Formula & Symmetry & System & Functional & Remark & Result \\
\hline
orthorhombic Mo6NbTi & Amm2 & neutral titanium-on-molybdenum antisite defect (site 1 of 4), 32-atom cell & DFT-r2SCAN & - & mean outward shift of the defect site's first shell of neighbours 0.020 Å; largest shift of a host atom 0.028 Å \\
monoclinic Be2HgS6Zn3 & C2 & (100) facet, 16.7 Å film & DFT-HSE06 & - & surface energy 0.49 J/m² \\
PuOs2Si2 & I4/mmm & - & rMS-RPBEl & doubtful: it includes the strain energy of another functional's geometry & formation energy -0.54 eV per atom \\
orthorhombic Ge2Pt2Y & Cmme & lead-for-germanium substitution (4-fold site), 1 in 12 & PET-MAD-S 1.6 (machine-learned potential) & doubtful: it relaxed to a cell whose proportions differ from the given one's by over 8% & substitution energy 1.21 eV \\
monoclinic Cu6NiPt & C2/m & neutral platinum-on-copper antisite defect (next to 8 Cu, 3 Ni and 1 Pt), 32-atom cell & DFT-r2SCAN & - & mean outward shift of the defect site's first shell of neighbours 0.041 Å; largest shift of a host atom 0.079 Å \\
orthorhombic Al6Co5Cu & Cmmm & (010) facet, 18.2 Å film & DFT-r2SCAN & doubtful: the run may have ended in a false, metastable or unconverged electronic or spin state & magnetic moment 0.21 μB per atom \\
cubic MnZn4Zr & F-43m & - & PBEsol+DMFT & - & largest lasting moment of a d shell in the paramagnet 1.672 μB; largest instantaneous moment of a d shell 2.561 μB; mass enhancement of the quasiparticles 2.610 \\
Sc6GeTe5 & C2/m & (010) surface, 12.2 Å film & DFT-r2SCAN & - & surface energy 0.64 J/m² \\